First-principles data

| formula | symmetry | case | method | remark | result |
|---|---|---|---|---|---|
| In4AlGaTe2Se4 | #8 | - | r2SCAN+D4 | doubtful: it includes the strain energy of another functional's geometry | mixing enthalpy with respect to Cm In2GaTeSe2 and Cm In2AlTeSe2 6.248 meV atom⁻¹ |
| Ta-W-Mo compound TaW2Mo | #225 | neutral missing Ta atom (v_Ta), 32-atom supercell, elemental reference states | SevenNet-l3i5 (machine-learned potential) | - | formation enthalpy 3.1 eV |
| KVCl6 (potassium vanadium chloride) | #216 | substitutional W impurity at the vanadium site (W_V), site fraction 1/4 | PBEsol+U | - | net spin magnetisation per cell 1.003 μB; maximum spin magnetic moment on a single atom 0.449 μB |
| Pb7SnS6Se2 | #2 | neutral O interstitial defect (O_i), 32-atom supercell, elemental reference states | r2SCAN+rVV10 | - | formation enthalpy -0.3 eV |
| Pt11Al5 | P2/m | - | vdW-DF2 | - | density of electronic states g(E) within roughly 0.4 eV on either side of the Fermi level 0.364 states/eV per atom |
| Ca-La-Zr compound CaLa13Zr2 | #123 | dopants far apart | HSE06 | doubtful: it includes the strain energy of another functional's geometry | defect pairing energy (negative when pairing is favourable) -0.212 eV |
| Ti-Co-Sn compound TiCoSn | #62 | - | r2SCAN+rVV10 | - | heat of formation -0.3 eV atom⁻¹ |
| Ca-Mg-In compound CaMgIn | #129 | (100)-oriented surface, thickness t = 17.8 Å | PBEsol | - | γ_surf 0.8 J/m2 |
| La2AsSe | #59 | neutral missing Se atom (v_Se), 32-atom simulation cell | HSE06 | - | density of electronic states g(E) within roughly 0.4 eV on either side of the Fermi level 0.343 states/eV per atom |
| TaCoTe5 (tantalum cobalt telluride) | #63 | 2D form, layer number N = 1 | r2SCAN | - | density of electronic states g(E) within roughly 0.2 eV on either side of the Fermi level 0.482 states/eV per atom |
| Au-Ag compound AuAg2 | #141 | neutral missing Ag atom (v_Ag) (next to 8 Ag and 4 Au), 24-atom simulation cell | r2SCAN+SOC | - | density of electronic states g(E) within roughly 0.4 eV on either side of the Fermi level 0.294 states/eV per atom |
| wurtzite-derived Mg2SbN3 | Cmc21 | (110) surface, 10.2 Å film | PBEsol | - | γ_surf 1.7 J/m2 |